Calculated properties

NiSi (Pnma), MnP-type structure, axes b < a < c, in tension along [001], other stresses relaxed
functional: RPBE
remark: the same calculation in r2SCAN missed its lab check; the functionals may not fail in the same way; not well converged with the k-mesh, so an early peak may not be real
ideal tensile strength (first maximum of the true stress): 13.3 GPa

zinc blende Al0.83Sc0.17N with O on 6.25% of the anion sites and compensating vacancies on 2.08% of the cation sites, zero external stress, random alloy modelled by one Al39Sc8N45O3 SQS
functional: r2SCAN+rVV10
mean qB(Al): 2.49 e
mean qB(Sc): 1.88 e
mean qB(N): -2.39 e
mean qB(O): -1.59 e

initially bare (10-10) surface of wurtzite ZnO, with 0.7 nm⁻² O each replaced by 2 F, cell area 1.34 nm²
functional: r2SCAN+rVV10
remark: from a provisional projection
mean ICOHP for F-Zn pairs where the added F binds to 3 Zn: -1.18 eV
ICOBI bond index of the F–Zn bonds, averaged over added F with Zn coordination number 3: 0.12

bixbyite In2O3 (Ia-3), interstitial Li, in the growth that favours it most, with chemical potentials relative to the elements of -1.64 eV for Li
functional: r2SCAN with HSE06 band edges + a hydrogenic model with r2SCAN's band mass
remark: a lower state may be missing; not checked against measurements
formation energy (charge 0, Fermi level at VBM): 0.45 eV

clean GaAs(110), Hf atom (bonded to 4 Cl, and to 2 As and Ga of the surface) of intact adsorbed HfCl4, adsorbed at an areal density of 0.74/nm²
functional: r2SCAN on r2SCAN+rVV10 geometries
net Bader charge of the hafnium atom in the ground state: 2.29 e

reaction Me-amd* → CH3NC(CH2)NCH3* + H* on Si-terminated IrSi(011) (axes b < a < c), Me-amd: N,N'-dimethylacetamidinate
functional: rev-vdW-DF2
remark: not checked against measurements
reaction energy for separately adsorbed reactants and products: 0.65 eV

rutile modification of TiO2, (111) film clamped to the lattice of RhO2, space group C2/m, the ideal rutile cell's axes a ≤ b, single domain at 0 K and fixed strain
functional: LDA
remark: the same calculation in r2SCAN+rVV10 missed its lab check; its symmetry isn't settled; undoped rutile TiO2 comes out much too soft
lowest principal static k-value: 76.2
median eigenvalue of the static permittivity tensor εs: 219
static dielectric constant κ along the highest-permittivity principal axis: 416

Si0.5Ge0.5(100)-(2×1) with the dangling bond of every dimer atom saturated by one H, surface Ge atom (bonded to H and 2 Ge, and to Si of the adsorbate; 0.1 Å above the adsorbate-free surface's top heavy atom) beside reacted SiH2 (inserted into a surface Ge-Si bond), adsorbed at an areal density of 0.82/nm²
functional: PBEsol ΔSCF on r2SCAN+rVV10 geometries
remark: its lab check passed, but had no case like this; one random arrangement of the alloy; a 3p hole stands in for the 3d one; other products may be lower
Ge 3d5/2 binding energy (referenced to the vacuum level of the adsorbate-free surface, calibrated to one measured line): 33.92 eV
ΔEB(Ge 3d5/2) relative to the substrate line: 0.23 eV

Si(100)-(2×1):H with one H on each dimer atom, etch step (*Si)2(*SiH)SiCl + Cl2(g) → (*Si)2SiCl2 + *SiHCl (Cl2 breaking the Si-Si dimer bond), cell area 1.18 nm²
functional: HSE06-D3(BJ)//r2SCAN+rVV10
remark: r2SCAN+rVV10 missed its lab check on barriers; a lower path may exist
activation energy Ea, referenced to the adsorbed state: 0.58 eV
ETS relative to the separated reactants: 0.28 eV
Ea,rev: 3.69 eV
Ea,overall (largest rise from any state to a later one): 0.58 eV

one Ag atom on free-standing monolayer 1T-HfS2 with one S vacancy in the upper face
functional: r2SCAN+rVV10
remark: this method missed its lab check
E_sheet + E_free atom − E_sheet+atom at the most stable site: 3.26 eV
energy at the top of the pass-through barrier, relative to the atom far from the sheet: -0.06 eV
energy relative to bulk Ag at its deepest site: -0.10 eV
energy at the through-sheet saddle point with respect to bulk silver: 3.11 eV
ΔE at the most stable site, relative to an adatom on the defect-free sheet: -1.81 eV
ETS for penetration vs. adatom on the pristine sheet: 1.40 eV

wurtzite AlN, Ge incorporated on the N sublattice, spin magnetic moments of 1 and 0 μB in charge states 0 and -1, respectively
functional: HISS
remark: such values missed their lab check
lattice relaxation energy in charge state 0, starting from the relaxed structure of charge state -1: 0.75 eV
SHR in charge state 0, from the geometry of charge state -1: 14
1D effective phonon energy ħΩ, charge 0, 0/-1 CCD: 44 meV
lattice relaxation energy in charge state -1, starting from the relaxed structure of charge state 0: 0.76 eV
SHR in charge state -1, from the geometry of charge state 0: 14
1D effective phonon energy ħΩ, charge -1, 0/-1 CCD: 45 meV

the reaction NH3* + O* → NH2* + OH* on Ru/Si-terminated CsCl-type RuSi(110)
functional: harmonic transition-state theory on r2SCAN+rVV10//rev-vdW-DF2
remark: the same calculation in rev-vdW-DF2 missed its lab check on barriers
log10 of the forward rate constant in s⁻¹ at 200 °C, per site at unit coverages: 3.1
log10 of the forward rate constant in s⁻¹ at 300 °C, per site at unit coverages: 4.6
log10 of the forward rate constant in s⁻¹ at 400 °C, per site at unit coverages: 5.7
log10 of the site-normalized backward rate constant in s⁻¹ at unit coverages, 300 °C: 10.5

CH2N(CH2)CHCH* decomposition to CH2NCH2* + C2H2* on an Ni-terminated δ-Ni2Si(100) slab with axes labelled so that b < a < c
functional: r2SCAN+rVV10//rev-vdW-DF2
remark: the same calculation in rev-vdW-DF2 missed its lab check
activation energy from the adsorbed reactant: 1.05 eV

(22-47)[1-100] STGB in hcp Ru
functional: r²SCAN
remark: not checked against measurements
W_sep (work of separation): 4.92 J/m²

clean Cu2O(111) surface, ordered monolayer of the carboxylic acid C13H26O2 (R-COOH → RCOO* + H*, R = dodecyl, H* on a surface anion)
functional: BEEF-vdW on rev-vdW-DF2 geometries
remark: not checked against measurements; a non-stoichiometric surface may be more stable; a small difference, which magnifies errors; at one density or more, not every molecule is bonded to the surface; at one density or more, protons moved, so the layer isn't quite the equation's product; at one density or more, includes a rearrangement of the surface
ΔE_rxn per additional molecule for a coverage change from 3.23 to 4.84 nm⁻² (exothermic if negative): -0.8 eV

first transition state in the aqueous cleavage of the Si-O bond of Si(OH)3-OAs(OH)2 (a cluster model of arsenic-doped oxide) by HF2⁻, 3 further explicit waters, etchant at 1 mol/L, associative path; at this point: Si-F forms and H transfer
functional: B3LYP-D4/C-PCM
d(Si–O) for the bond to the leaving group: 1.645 Å
imaginary frequency magnitude: 173 cm-1
length of the partially formed Si-F bond: 2.257 Å
forming bond–leaving group bond angle: 82 degrees